DFT results

Within optB88-vdW, the (100) surface of FeB-type HfSi [Pnma] (13.8 Å film) is found to have an electron work function of 3.05 eV.

A free-standing 2D crystal of Cl1 Fe2 P1 [P4mm, No. 99] (1-layer-thick film) was studied in LDA (remark: doubtful), where its electron work function equals 5.69 eV.

Within revPBE, a (010)-oriented surface of Pd1 Si2 Ti1 [Pmc2_1, No. 26] (t_film = 9.5 Å) is found to have an electron work function of 4.58 eV.

A (100)-oriented surface of Fe1 Ni1 [Pmmn, No. 59] (t_film = 6.3 Å) was studied in LDA, where its electron work function equals 4.16 eV.

Within PBE, a (010)-oriented surface of Mo3 N2 W1 [Imm2, No. 44] (t_film = 6.4 Å) is found to have an electron work function of 3.90 eV.

Within PBEsol, a (10-10)-oriented surface of merenskyite (palladium ditelluride) (t_film = 17.5 Å) is found to have an electron work function of 4.77 eV.

Measurements on SiC (4H, P63mc) find a work function of 4.5 eV. Within r2SCAN, a (10-10)-oriented surface of carborundum (SiC) [P6_3/mmc, No. 194] (t_film = 9.9 Å) is found to have an electron work function of 6.12 eV.

Within PBE, a (110)-oriented surface of Co1 Mo1 Si1 [F-43m, No. 216] (t_film = 9.8 Å) is found to have an electron work function of 4.67 eV.

When Na (Im-3m) is measured, the work function is 2.75 eV (very pure sample). Within PW91, a (001)-oriented surface of elemental sodium (Na) [Pm-3n, No. 223] (t_film = 14.1 Å) is found to have an electron work function of 2.58 eV.

A (100)-oriented surface of Ge1 Ni2 Si1 [P2_1, No. 4] (t_film = 14.0 Å) was studied in PBE, where its electron work function equals 4.57 eV.

Within r²SCAN+D3(BJ), a sheet of HfTaS2Te2 [P2/m] (2 layers) is found to have an electron work function of 4.67 eV.

A (110)-oriented surface of Cu1 Sn4 [Ccce, No. 68] (t_film = 8.5 Å) was studied in PBE, where its electron work function equals 4.02 eV.

Within PBEsol, a (100)-oriented surface of Mo1 N1 W1 [I-4m2, No. 119] (t_film = 8.5 Å) is found to have an electron work function of 4.14 eV.

Within HSE06, a sheet of HfTe2 is found to have an electron work function of 4.71 eV.

A free-standing 2D crystal of titanium(IV) sulfide (TiS2) [P-3m1, No. 164] (3-layer slab) was studied in r2SCAN (remark: doubtful), where its electron work function equals 5.93 eV.

Within PBEsol, the (11-20) surface of CuZnSe2 [R3m] (7.8 Å film) is found to have an electron work function of 5.57 eV.